First-principles data

Al<sub>3</sub>GaP<sub>4</sub> in P-43m, Ir<sub>Al</sub> defect, ordered alloy by DD-RSH-CAM → distance from the Ir atom to its nearest neighbour, P (charge -1) 2.33 Å, displacement of the Ir atom from the lattice site (charge -1) 0.00 Å, distance from the Ir atom to its nearest neighbour, P (charge -2) 2.31 Å, displacement of the Ir atom from the lattice site (charge -2) 0.16 Å